Simulation summary

Formula, System, Functional, Remark, Defect charge state q at the Fermi level of the electrode [e], "Bader charge transfer from defect to electrode, in electrons gained by the electrode", Bader charge of the Al atom [e]
Al_Hf substitutional defect in the TiN(001)/m-HfO₂(010)/TiN(001) heterostructure with 7.5 O/nm² in excess, "interface #2, 10.8 Å from the electrode's outermost atomic layer, in the monoclinic phase of HfO₂, CN = 7 (O), 9.4×10¹³/cm²", LAK, one site in one model, -1, -0.37, 2.60